We ran PET-OMat, by classical dynamics on tetragonal HoRh2P2 [I4/mmm, No. 139] (temperature: 1600) and found that its mean linear thermal expansion coefficient from 300 to 1600 K by molecular dynamics with a universal interatomic potential is 17.6 ppm/K.
We ran PET-OMat, by classical dynamics on monoclinic Al13O20 [C2/m, No. 12] (temperature: 1600) and found that its mean linear thermal expansion coefficient from 300 to 1600 K by molecular dynamics with a universal interatomic potential is 9.3 ppm/K.